DFT results

We ran LAK + Landauer transport on Sn at the (114)[1-10] Σ9 STGB of fcc Ir (sitting substitutionally on Ir positions, solute excess counted as 0.8 solute atoms per nm²) (remark: the same calculation in r2SCAN missed its lab check on pure metals' clean boundaries; a lower structure may exist; may not be converged) and found that its ΔγGB (specific resistance change from the clean GB) is -0.012 fΩ m², its specific resistance is 0.557 fΩ m², its electron reflection coefficient R (mean) is 52.9 % and its ballistic Landauer conductance per unit area is 0.9485 ×10¹⁵ S/m². When B at the Σ19 (331) symmetric tilt grain boundary about [1-10] in fcc Cu (interstitial, 3.59 solute atoms/nm²) is calculated with r2SCAN + Landauer transport (remark: this method missed its lab check on pure metals' clean boundaries; may not be converged), the ΔγGB (specific resistance change from the clean GB) is 0.042 fΩ m², the specific resistance is 0.296 fΩ m², the electron reflection coefficient R (mean) is 25.5 % and the ballistic Landauer conductance per unit area is 0.8615 ×10¹⁵ S/m². When Ag at the (11-22)[1-100] symmetric tilt grain boundary in hcp Ru (substituting for Ru, 4.23 solute atoms per nm²) is calculated with r2SCAN + Landauer transport (remark: this method missed its lab check on pure metals' clean boundaries; may not be converged), the ΔγGB (specific resistance change from the clean GB) is 0.217 fΩ m², the specific resistance is 0.609 fΩ m², the electron reflection coefficient R (mean) is 50.6 % and the ballistic Landauer conductance per unit area is 0.8304 ×10¹⁵ S/m². We ran LAK + Landauer transport on Ag solute at the Σ5(001) twist GB in bcc Mo (sitting substitutionally on Mo positions, solute excess counted as 1.01 solute atoms per nm²) (remark: the same calculation in r2SCAN missed its lab check on pure metals' clean boundaries; may not be converged) and found that its ΔγGB (specific resistance change from the clean GB) is 0 fΩ m², its specific resistance is 1.19 fΩ m², its electron reflection coefficient R (mean) is 58.8 % and its ballistic Landauer conductance per unit area is 0.4933 ×10¹⁵ S/m².